Calculated properties

Cs3NaPu2O9 [P-3m1] / r2SCAN shifted to the HSE06 gap / long-wavelength refractive index 2.20 / ε∞ 4.84 / refractive index at a wavelength of 589 nm 2.38 / optical birefringence (λ → ∞) 0.008 / birefringence (λ = 589 nm) 0.009 / threshold energy for direct absorption of 1 per micrometer 2.81 eV